Calculated properties

HSE06 run on Ru2ZrSiGe (I4mm, tetragonal) finished: N(E) within ~0.4 eV of EF = 0.275 states/eV per atom, modulus of rigidity (Hill average) = 84.76 GPa, VRH Young's modulus = 222.6 GPa, Γ-point frequency of the computational cell's topmost phonon branch = 447.1 cm^-1, ΔE_mix vs. I4/mmm ZrRu2Si2 and I4/mmm ZrRu2Ge2 = -6.652 meV atom⁻¹, Hill-averaged Poisson ratio = 0.313
r²SCAN run on Cu2Zr2Si2AsP (P4mm, tetragonal), neutral native Cu interstitial, 32-atom cell finished: N(E) within ~0.4 eV of EF = 0.219 states/eV per atom
HSE06 run on ZnNi8Ir2 (C2/m, monoclinic) finished: N(E) within ~0.4 eV of EF = 0.760 states/eV per atom
HSE06 run on In4CuMg (I4/mcm, tetragonal), substitutional Ag impurity at the Cu site, 1 in 4 (remark: doubtful) finished: N(E) within ~0.4 eV of EF = 0.256 states/eV per atom
HSE06 run on TlPdLa (P31m, trigonal), substitutional Hg impurity at the Tl site, 1 in 9 finished: N(E) within ~0.4 eV of EF = 0.547 states/eV per atom
HISS run on Co3CaB2 (P6/mmm, hexagonal), neutral Co vacancy defect, 36-atom cell finished: N(E) within ~0.4 eV of EF = 0.142 states/eV per atom
BEEF-vdW run on Ni5FeB6 (Amm2, orthorhombic) finished: N(E) within ~0.4 eV of EF = 0.367 states/eV per atom, spin polarization around the Fermi energy = -8.59 %, largest atomic spin magnetic moment = 0.974 Bohr magnetons
HSE06 run on InIrO4 (P2/c, monoclinic), neutral Ir vacancy defect, 24-atom cell (remark: doubtful: a missing or small moment may come from starting with too little spin, or none) finished: N(E) within ~0.4 eV of EF = 0.405 states/eV per atom
r²SCAN run on BiY2LaTe2 (C2/m, monoclinic) finished: N(E) within ~0.4 eV of EF = 0.530 states/eV per atom, modulus of rigidity (Hill average) = 29.61 GPa, VRH Young's modulus = 76.26 GPa, ΔE_mix vs. Immm Y3BiTe2 and Immm La3BiTe2 = 10.55 meV atom⁻¹, Hill-averaged Poisson ratio = 0.288, longitudinal wave velocity of the polycrystalline aggregate = 3.824 km/s
r²SCAN run on Ba2FeWO6 (Fm-3m), Au substituting for Fe, 1 in 4 (remark: doubtful: the run may have ended in a false, metastable or unconverged electronic or spin state) finished: N(E) within ~0.4 eV of EF = 0.217 states/eV per atom, spin polarization around the Fermi energy = -77.06 %
PBEsol run on NbTaCN (P3m1, trigonal), substitutional Sb impurity at the Ta site (next to 6 C), 1 in 12 finished: N(E) within ~0.4 eV of EF = 0.380 states/eV per atom
PBEsol run on InTi3 (Pm-3n, cubic) finished: N(E) within ~0.4 eV of EF = 1.398 states/eV per atom